Calculated properties

With r²SCAN, we obtain for HfO6PbSrZr in I-4, #82 (remark: doubtful) a me* of 0.50 m₀.
Calculations on GeO6Si2 in C222, #21 (under biaxial strain of +2% in the (010) plane, other dimensions fixed) with PBE+D3(BJ) yield a me* of 0.54 m₀.